First-principles data

According to DFT (PBE), GaInAsSb in R3m has an elastic constant C44 of 23.39 GPa.